Computed values

Crystal	Symmetry	Functional	Density [g/cm³]	Energy above competing phases [meV/atom]	Cohesive energy [eV/atom]	States at Fermi level [per eV per atom]
Th2Au	I4/mcm	r2SCAN+rVV10	13.31	-13	5.95	1.13